cubic aluminium trifluoride, (110) face, a half-occupied layer of F termination above AlF, from the bulk band edges; r2SCAN meta-GGA; ionization potential: 12.98 eV
Zn0.25Cu0.75WO4 (space group P2/c), random alloy; HSE06 hybrid DFT (remark: The cell didn't keep the structure that is given, since it was strained by 6%, so its values are those of a distorted form); calculated band gap: 3.30 eV
orthorhombic Pd2V (space group #71), one palladium and one vanadium atom with their lattice sites swapped, charge: 0; r2SCAN meta-GGA; energy to exchange two nearby atoms: 0.86 eV
trigonal CaO3Sr2 (space group #164), substitutional La on the Sr site, at the defect's most favorable μ limit; r²SCAN with HSE06 band edges; formation energy with Fermi level in mid gap: -1.53 eV
hexagonal Cu3Sn (space group #194), (10-10) face, Sn termination above Cu; r2SCAN meta-GGA; work function: 4.49 eV
monoclinic LaMg2Ni2 (space group #12), (100) face, La termination above Mg; r2SCAN meta-GGA; work function: 2.62 eV
orthorhombic CdNaO4V (space group #63), (110) face, O termination above V, Na and 2 O, from the bulk band edges; r2SCAN meta-GGA; ionization potential: 7.17 eV
tetragonal Ir3NiTi4 (space group #139), (101) face, a half-occupied layer of Ni termination above Ti; r2SCAN meta-GGA; outer atoms move out from slab middle (Ni): -0.48 Å
LaGa2Al2 (space group I4/mmm), (001) surface, ending in half a plane of La over Ga; r2SCAN meta-GGA; tensile surface stress averaged over directions: 0.5 N/m
trigonal ordered MoSe1.5S0.5 (space group #156), substitutional F on the S site; HSE06 hybrid DFT; transition level above valence band (+1/0): 0.39 eV; transition level below conduction band (+1/0): 0.83 eV
monoclinic BiSbTe3 (space group #10), neutral Bi vacancy, at the Bi-rich extreme; r²SCAN+rVV10; formation energy: 1.48 eV
tetragonal GaRh4Sb3Sr2 (space group #115), (101) face, a half-occupied layer of Sr termination above RhGa; r2SCAN meta-GGA; work function: 2.72 eV
wurtzite zinc monoxide (space group #186), complex of substitutional Mg on the Zn site and interstitial Zn; HSE06 hybrid DFT (remark: Mg_Zn–Zn_i(+2) has rearranged away from the named sites); binding energy (positive if they attract) (Mg_Zn(0) + Zn_i(+2) → Mg_Zn–Zn_i(+2)): 0.19 eV
tetragonal strontium iron arsenide (space group #139), (101) face, As termination above Fe; r2SCAN meta-GGA; outer atoms move out from slab middle (As): 0.04 Å
monoclinic FeSSb (space group #14), Fe vacancy; r²SCAN with HSE06 band edges (remark: further charges may be stable); transition level above valence band (+1/0): 0.73 eV; transition level below conduction band (+1/0): 0.59 eV; transition level above valence band (0/-1): 0.80 eV; transition level below conduction band (0/-1): 0.52 eV; transition level above valence band (-1/-2): 1.13 eV; transition level below conduction band (-1/-2): 0.18 eV
trigonal P2Sn2Sr (space group #164); r²SCAN+rVV10; layer ionisation energy: 4.90 eV; layer electron affinity: 3.47 eV; layer thickness between outermost nuclei: 6.73 Å; layer strain when freed: -0.7 %; layer spacing in the crystal: 9.74 Å; shortest contact between layers: 3.83 Å
tetragonal Ba2N2Zn (space group #139), substitutional Al on the Zn site; r²SCAN with HSE06 band edges; zero phonon line (hole capture at charge 0): 0.98 eV; relaxation energy (hole capture at charge 0): 0.54 eV; mean phonon energy (hole capture at charge 0): 47 meV; lower bound on the Huang Rhys factor (hole capture at charge 0): 11.5; classical barrier to nonradiative capture (hole capture at charge 0): 0.09 eV; emission peak if radiative (hole capture at charge 0): 0.45 eV
hexagonal gadolinium scandium oxide (space group #194), (10-11) face, a half-occupied layer of Gd termination above 2 O, from the bulk band edges; r2SCAN meta-GGA; electron affinity: 1.22 eV
trigonal calcium magnesium nitride (space group #164), interstitial N; r²SCAN with HSE06 band edges; zero phonon line (electron capture at charge +1): 1.81 eV; relaxation energy (electron capture at charge +1): 0.92 eV; mean phonon energy (electron capture at charge +1): 109 meV; lower bound on the Huang Rhys factor (electron capture at charge +1): 8.4; classical barrier to nonradiative capture (electron capture at charge +1): 0.22 eV; emission peak if radiative (electron capture at charge +1): 0.89 eV
orthorhombic BaS4Sn2 (space group #62), (101) face, a half-occupied layer of Sn termination above 2 S, from the bulk band edges; r²SCAN+rVV10; electron affinity: 3.32 eV
monoclinic Bi3Se6Te (space group #11); r²SCAN+rVV10; exfoliation energy: 40.2 meV/Å²; exfoliation energy: 107 meV/atom; layer states at Fermi level: 0.13 per eV per atom; layer work function: 4.20 eV; layer thickness between outermost nuclei: 10.64 Å
monoclinic aluminium orthovanadate (space group #12), substitutional F on the O site, Wyckoff site 4i, x = 0.14, y = 0, z = 0.01; r²SCAN with HSE06 band edges (remark: further charges may be stable); unpaired electrons (charge +1): 0.00; unpaired electrons (charge 0): 1
CsCl-type BePd, (100) face, a half-occupied layer of Be termination above Pd; r2SCAN meta-GGA; outer atoms move out from slab middle (Be): -0.33 Å
orthorhombic AgBi2InS5 (space group #36), Bi vacancy, 4a site (0, 0.35, 0.28), most favorable growth conditions for the defect; r²SCAN with HSE06 band edges (remark: further charges may be stable); formation energy with Fermi level at valence band top (charge +1): 0.87 eV; formation energy with Fermi level at valence band top (charge -1): 1.99 eV; formation energy with Fermi level at valence band top (charge -3): 3.31 eV